Computed values

N12 predicts that Na substituting for Mg in MgCN2 [R-3m] (1 in 16) has a substitution energy of 2.69 eV.
HSE predicts that the BeZn3S2Se2(11-20) surface [R3m] (3.8 Å thick film) has an electron affinity of 2.77 eV.
HSE predicts that the full-Heusler ScPd2Sn(110) surface (11.5 Å thick film) has a work function of 3.96 eV.
HSE predicts that Na substituting for Sr in SrPdAu4 [P-6m2] (1 in 6) (remark: doubtful) has a density of states within about 0.4 eV of the Fermi level of 0.187 states/eV per atom.
GGA-PBEsol gives the (100) surface of BaH2TeO2F4 [Pmn21] (12.3 Å film) an electron affinity of 2.28 eV.
DFT-LDA predicts that the MoGe2O6(001) surface [C2/c] (10.6 Å thick film) (remark: doubtful: the run may have ended in a false, metastable or unconverged electronic or spin state) has a work function of 5.17 eV.
GGA-PBEsol gives the LaCu2(110) surface [I41/amd] (12.7 Å thick film) a work function of 3.22 eV.
WC predicts that B3NPAs [Cm] has a density of states within about 0.4 eV of the Fermi level of 0.074 states/eV per atom.
N12 predicts that ScInTe2 [R-3m] has a density of states within about 0.2 eV of the Fermi level of 0.238 states/eV per atom and a mean Fermi velocity of 3.035 10⁵ m/s.
PET-OMat-S (machine-learned potential) gives Te substituting for Se (site 2 of 3) in In2SeS [P3m1] (1 in 9) (remark: doubtful: it includes the strain energy of another functional's geometry) a substitution energy of 0.48 eV.
RS-DDH predicts that ZnInGeN3 [P21] has a theoretical widest gap near the Fermi level of 2.170 eV and a theoretical gap between filled and empty levels of 2.170 eV.
TPSS gives Mg2ZnCoF8 [P-1] a largest spin moment on one atom of 2.708 μB.
DFT-LDA gives the (100) surface of ScPtIn2 [I4/mmm] (11.2 Å film) a density of states within about 0.2 eV of the Fermi level of 0.589 states/eV per atom.
HSE predicts that hafnium replacing niobium (Hf_{Nb}) in TaNbMo6 [P4/mmm] (substituted fraction x = 1/4) has a density of states within about 0.4 eV of the Fermi level of 0.439 states/eV per atom.
HSE gives the (110) surface of WSi [P4/nmm] (11.2 Å film) a work function of 4.57 eV.
B3LYP gives antimony replacing tellurium (Sb_{Te}) (site 1 of 3) in Cd6STe5 [C222] (substituted fraction x = 1/20) a net spin moment of the cell of 1 μB and a largest spin moment on one atom of 0.269 μB.
HSE gives the InAl3Sb4(11-20) surface [R3m] (8.8 Å thick film) a theoretical band gap of 1.33 eV.
r²SCAN gives the CoNi3Cu3(11-20) surface [R3m] (3.7 Å thick film) a magnetic moment of 0.66 μB per atom.
BEEF-vdW gives a neutral cadmium antisite on the tellurium site (Cd_{Te}) (site 6 of 6) in CdHgTe2 [P3m1] (supercell size: 36 atoms) (remark: doubtful) a net spin moment of the cell of 0.438 μB and a largest spin moment on one atom of 0.045 μB.
HSE gives the TaV5C6(010) surface [C2/m] (13.3 Å thick film) (remark: doubtful: it includes the strain energy of another functional's geometry) a surface energy of 3.13 J/m².
BEEF-vdW gives Cs2KRbMg2Cd2Sb4 [Fmm2] a transverse speed of sound in a polycrystal of 1.544 km/s and an elastic Debye temperature of 153.1 K.
DFT-LDA gives neutral hydrogen in an interstitial position (H_{i}) in Pd2SnTe3Se3 [Cm] (27-atom host supercell, chemical potentials taken from the elemental phases) (remark: doubtful: it includes the strain energy of another functional's geometry) a formation energy of 0.17 eV.
r²SCAN predicts that a (110) film of ScAuAg (thickness ≈ 7 Å, Pd substituted for the outermost Ag) has a work function of 3.87 eV.
SevenNet-0+D3(BJ) (machine-learned potential) gives HfMo2O8 [Pmn21] a bulk modulus of 54 GPa.
HSE predicts that a neutral gold antisite on the scandium site (Au_{Sc}) in Mg3Sc2Au2Zn [P-4m2] (32-atom host supercell, chemical potentials taken from the elemental phases) (remark: doubtful: it includes the strain energy of another functional's geometry) has a formation energy of 0.77 eV.
r²SCAN gives the (11-20) surface of BeHfSi [P63/mmc] (7.4 Å film) a theoretical band gap of 0.00 eV.
rMS-RPBEl predicts that palladium replacing molybdenum (Pd_{Mo}) in α-MoB2 (dopant: Pd, 4.17%) has a density of states within about 0.4 eV of the Fermi level of 0.416 states/eV per atom.
r²SCAN predicts that the Y3Au2Ga(110) surface [P4/mmm] (5.0 Å thick film) has a density of states within about 0.2 eV of the Fermi level of 1.252 states/eV per atom.
r²SCAN predicts that the Sc2Co2Si(100) surface [C2/c] (12.7 Å thick film) has a surface energy of 1.93 J/m².
r²SCAN+rVV10 predicts that β-WB [Cmcm] has a formation energy of -0.38 eV per atom. When WB (I41/amd) is measured, the formation enthalpy is -17 kcal/mol, or -0.369 eV/atom (298 K).
vdW-DF-C09 gives In2B4SbAs5 [Cm] a theoretical band gap of 0.00 eV.
HSE gives the BaCuSnSb(100) surface [Cmcm] (11.8 Å thick film) a theoretical band gap of 0.00 eV.